At the r2SCAN+rVV10 level, a freestanding anatase-phase (I41/amd) TiO2 nanosheet with (101) faces and 4 cation layers (each face: 1 O sites substituted by 2 Cl per site, 2×1 cell, 39 Å²) (remark: not checked against measurements) shows a bulk-referenced out-of-plane strain between cation planes 1 and 2 (labeled from the surface, two-face average) of 0.7 % and a bulk-referenced out-of-plane strain between cation planes 2 and 3 (labeled from the surface, two-face average) of 0.4 %. At the r2SCAN+rVV10 level, a free-standing (010) film of 2 cation layers cut from polar orthorhombic (Pca21) Hf0.5Zr0.5O2 (polar axis c, Hf and Zr in alternate planes, bare) (remark: this method missed its lab check; it may have no barrier to the lower form; only metastable) shows a bulk-referenced out-of-plane strain between cation planes 1 and 2 (labeled from the surface, two-face average) of -8.4 %. At the r2SCAN+rVV10 level, a free-standing (-111) film of 5 cation layers cut from monoclinic (P21/c) ZrO2 (at -3% biaxial strain, bare) (remark: this method missed its lab check) shows a bulk-referenced out-of-plane strain between cation planes 1 and 2 (labeled from the surface, two-face average) of 1.5 % and a bulk-referenced out-of-plane strain between cation planes 2 and 3 (labeled from the surface, two-face average) of 1.7 %. At the r2SCAN+rVV10 level, a free-standing (100) slab of cubic (Fm-3m) HfO2 with 6 cation layers (each surface carrying 1 added H2O per 25 Å²) (remark: not checked against measurements; the film left that phase as it relaxed, and what it became depends on the search) shows a bulk-referenced out-of-plane strain between cation planes 1 and 2 (labeled from the surface, two-face average) of 3.1 %, a bulk-referenced out-of-plane strain between cation planes 2 and 3 (labeled from the surface, two-face average) of 3.8 % and a bulk-referenced out-of-plane strain between cation planes 3 and 4 (labeled from the surface, two-face average) of 3.6 %. At the r2SCAN+rVV10 level, a free-standing (100) film of 6 cation layers cut from body-centred tetragonal (P42/mnm) ZnO (indexed on a 5.5 × 5.5 × 3.3 Å cell, 2×1 cell, with 2 HF taken up on each face per 36 Å² cell) (remark: not checked against measurements) shows a bulk-referenced out-of-plane strain between cation planes 1 and 2 (labeled from the surface, two-face average) of 1.4 %, a bulk-referenced out-of-plane strain between cation planes 2 and 3 (labeled from the surface, two-face average) of 0.1 % and a bulk-referenced out-of-plane strain between cation planes 3 and 4 (labeled from the surface, two-face average) of 0.0 %. According to r2SCAN+rVV10, a freestanding (0001)-oriented film of wurtzite GaN (P63mc, 6 cation layers thick) (2×2 cell, adsorbates: OH⁻ (positive face) and H⁺ (negative face), coverage 2 per 35 Å² on each face) (remark: not checked against measurements) has an expansion (+) or contraction (−) of the 1–2 cation layer spacing relative to bulk (numbering starts at the face the polarization points toward) of 3.8 %, an expansion (+) or contraction (−) of the 2–3 cation layer spacing relative to bulk (numbering starts at the face the polarization points toward) of -0.8 %, an expansion (+) or contraction (−) of the 3–4 cation layer spacing relative to bulk (numbering starts at the face the polarization points toward) of -0.6 %, an expansion (+) or contraction (−) of the 4–5 cation layer spacing relative to bulk (numbering starts at the face the polarization points toward) of -0.6 % and an expansion (+) or contraction (−) of the 5–6 cation layer spacing relative to bulk (numbering starts at the face the polarization points toward) of -0.5 %.